At the HSE12s level, the (112̄0) surface plane of KCuSe in P6₃/mmc (4.1 Å film) shows a calculated VBM–CBM gap of 2.73 eV.
At the PBEsol level, ordered Mg₀.₄Cd₀.₄Hg₀.₂Se₀.₂Te₀.₈ in C2 shows a bulk modulus B_0 of 41 GPa.
According to PBEsol, FeCoNi₃ in R3m has a stiffness matrix element C13 of 115.3 GPa, a stiffness matrix element C33 of 439.6 GPa, a stiffness matrix element C44 of 91.18 GPa, a maximum spin magnetic moment on a single atom of 2.456 μ_B, a Poisson's ratio ν_H in the Hill approximation of 0.292 and a polycrystalline longitudinal elastic wave velocity v_l of 6.299 km/s.
At the r²SCAN+rVV10 level, the V_Ge× defect (next to 1 Ge, 1 Si and 2 Sn) in SnGe₅Si₈ in Cm (42-atom cell, from the pure elements) (remark: doubtful: it includes the strain energy of another functional's geometry) shows an energy of formation of 1.90 eV.